{"formula": "InCu2La", "sg": "Fm-3m, No. 225", "case": "(1 1 0) facet, 4.8 Å thin film", "xc": "r2SCAN", "DOS near E_F (about ±0.2 eV) [states/eV per atom]": 0.563}
{"formula": "Ta2HfC3", "sg": "I4/mmm, No. 139", "case": "(0 0 1) facet, 13.5 Å thin film", "xc": "r2SCAN", "DOS near E_F (about ±0.2 eV) [states/eV per atom]": 0.311}
{"formula": "Th3Na", "sg": "Pm-3m, No. 221", "xc": "r²SCAN+SOC", "DOS near E_F (about ±0.2 eV) [states/eV per atom]": 1.286}
{"formula": "MnP-type PdSi", "sg": "Pnma", "case": "(100) surface, 11.1 Å film", "xc": "r2SCAN", "DOS near E_F (about ±0.2 eV) [states/eV per atom]": 0.343}
{"formula": "NaCl-type scandium monocarbide", "case": "(0 0 1) facet, 18.5 Å thin film", "xc": "BLYP", "DOS near E_F (about ±0.2 eV) [states/eV per atom]": 0.770}
{"formula": "Co2FeMn", "sg": "Imm2, No. 44", "case": "(0 1 0) facet, 4.0 Å thin film", "xc": "PBEsol", "remark": "doubtful", "DOS near E_F (about ±0.2 eV) [states/eV per atom]": 0.954}
{"formula": "CuCrSe2 (copper chromium diselenide)", "sg": "R3m, No. 160", "xc": "LDA", "DOS near E_F (about ±0.2 eV) [states/eV per atom]": 0.294, "mean Fermi velocity ⟨v_F⟩ [10⁵ m/s]": 2.047, "largest local magnetic moment (spin contribution) [μ_B]": 2.774}
{"formula": "TaSnTiS6", "sg": "R3, No. 146", "case": "ultrathin sheet, 2-layer stack", "xc": "LDA", "DOS near E_F (about ±0.2 eV) [states/eV per atom]": 0.202}
{"formula": "Ni2CoFe", "sg": "Pmmm, No. 47", "case": "(1 1 0) facet, 8.0 Å thin film", "xc": "r2SCAN", "DOS near E_F (about ±0.2 eV) [states/eV per atom]": 0.706, "spin polarization near E_F [%]": -60.39, "largest local magnetic moment (spin contribution) [μ_B]": 3.069}
{"formula": "Mg2AgZn", "sg": "Fm-3m", "xc": "r2SCAN", "DOS near E_F (about ±0.2 eV) [states/eV per atom]": 0.257, "mean Fermi velocity ⟨v_F⟩ [10⁵ m/s]": 13.27}
{"formula": "TmMg3", "sg": "Pm-3m, No. 221", "xc": "r2SCAN", "DOS near E_F (about ±0.2 eV) [states/eV per atom]": 2.595, "mean Fermi velocity ⟨v_F⟩ [10⁵ m/s]": 1.862, "spin polarization near E_F [%]": -73.40, "largest local magnetic moment (spin contribution) [μ_B]": 1.528}
{"formula": "NiSb2 (nickel diantimonide)", "sg": "Pnnm, No. 58", "case": "(0 0 1) facet, 5.8 Å thin film", "xc": "r²SCAN+rVV10", "DOS near E_F (about ±0.2 eV) [states/eV per atom]": 0.534}
{"formula": "Li", "sg": "Im-3m", "case": "(110) surface, 7.3 Å film", "xc": "r2SCAN", "DOS near E_F (about ±0.2 eV) [states/eV per atom]": 0.483}
{"formula": "WNb", "sg": "Cmmm, No. 65", "case": "(1 0 0) facet, 9.6 Å thin film", "xc": "PW91", "DOS near E_F (about ±0.2 eV) [states/eV per atom]": 1.232}
{"formula": "NiZnInBi", "sg": "P3m1", "case": "(11-20) surface, 6.4 Å film", "xc": "AM05", "DOS near E_F (about ±0.2 eV) [states/eV per atom]": 0.650}
{"formula": "CoAgAs2", "sg": "P-3m1", "case": "(11-20) surface, 7.6 Å film", "xc": "PBE", "DOS near E_F (about ±0.2 eV) [states/eV per atom]": 0.769}
{"formula": "ZrHf2Se3Te3", "sg": "Cm, No. 8", "case": "ultrathin sheet, 1 monolayer", "xc": "PBE+D3(BJ)", "DOS near E_F (about ±0.2 eV) [states/eV per atom]": 0.186}
{"formula": "SnHfSe4", "sg": "P2/m, No. 10", "case": "ultrathin sheet, 3-layer stack", "xc": "r²SCAN+rVV10", "DOS near E_F (about ±0.2 eV) [states/eV per atom]": 0.191}
{"formula": "CdAl2", "case": "(100) film, about 7 Å thick ({110} on the underlying cubic axes), with Zn for the outermost Cd", "xc": "PBEsol", "DOS near E_F (about ±0.2 eV) [states/eV per atom]": 0.414}
{"formula": "SiGeC2", "sg": "P4/mmm, No. 123", "case": "(1 1 0) facet, 4.2 Å thin film", "xc": "PBEsol", "remark": "doubtful", "DOS near E_F (about ±0.2 eV) [states/eV per atom]": 0.529}
{"formula": "AgLi", "case": "(110) thin film, approximately 13 Å thick, with Zr on the outermost Li sites", "xc": "r2SCAN", "remark": "doubtful", "DOS near E_F (about ±0.2 eV) [states/eV per atom]": 0.564}
{"formula": "Al2CuTi", "sg": "Pmn2_1, No. 31", "xc": "PBEsol", "DOS near E_F (about ±0.2 eV) [states/eV per atom]": 0.531}
{"formula": "V2Cl", "sg": "C222, No. 21", "case": "(0 0 1) facet, 5.7 Å thin film", "xc": "r²SCAN+rVV10", "DOS near E_F (about ±0.2 eV) [states/eV per atom]": 2.220}
{"formula": "FeB-type NiY", "case": "(0 1 0) facet, 6.1 Å thin film", "xc": "r2SCAN", "DOS near E_F (about ±0.2 eV) [states/eV per atom]": 0.608}
{"formula": "RhPt2", "sg": "P-3m1, No. 164", "case": "(0001) facet, 6.8 Å thin film", "xc": "PBE", "DOS near E_F (about ±0.2 eV) [states/eV per atom]": 2.224}
{"formula": "NiCo2Si6", "sg": "P-3m1", "case": "(11-20) surface, 5.6 Å film", "xc": "r2SCAN", "DOS near E_F (about ±0.2 eV) [states/eV per atom]": 0.488}
{"formula": "simple cubic Ge", "sg": "Pm-3m", "case": "(111) surface, 9.2 Å film", "xc": "r2SCAN", "DOS near E_F (about ±0.2 eV) [states/eV per atom]": 0.668}
{"formula": "Mn3Zn2Al", "sg": "P4/mmm", "case": "(110) surface, 3.9 Å film", "xc": "AM05", "DOS near E_F (about ±0.2 eV) [states/eV per atom]": 0.926, "spin polarization near E_F [%]": -56.92, "largest local magnetic moment (spin contribution) [μ_B]": 3.941}
{"formula": "Ta2NbC3", "sg": "Immm", "case": "(010) surface, 6.7 Å film", "xc": "PBE", "remark": "doubtful", "DOS near E_F (about ±0.2 eV) [states/eV per atom]": 0.354}
{"formula": "Mg2Ca", "sg": "P6_3/mmc, No. 194", "case": "(10-10) facet, 10.8 Å thin film", "xc": "r2SCAN", "remark": "doubtful", "DOS near E_F (about ±0.2 eV) [states/eV per atom]": 0.796}
{"formula": "MoTi", "sg": "Cmmm, No. 65", "xc": "PBE", "DOS near E_F (about ±0.2 eV) [states/eV per atom]": 1.226, "mean Fermi velocity ⟨v_F⟩ [10⁵ m/s]": 4.335}
{"formula": "Cu6Ni", "case": "(001) thin film, roughly 8 Å in thickness, corresponding to a {311} face of the cubic parent", "xc": "WC", "DOS near E_F (about ±0.2 eV) [states/eV per atom]": 0.436}